Calculated properties

Si(100)-(2×1), with one H on each dimer atom, 2.36 nm² cell by r2SCAN+rVV10 => HOMO level of the slab relative to vacuum -5.39 eV, energy of the slab's lowest empty electronic level with the vacuum level at zero -3.40 eV
amorphous HfO₂ with 6.7×10¹⁴ OH/cm², inhibitor layer of CF3C2H4SH (bound by CF3C2H4SH + OH* → C3H4SF3* + H2O), 1.19 nm² cell, 0.8 molecules per nm² by r2SCAN+rVV10 (remark: one patch of a glass that a learned potential made) => HOMO level of the slab relative to vacuum -5.97 eV, energy of the slab's lowest empty electronic level with the vacuum level at zero -1.65 eV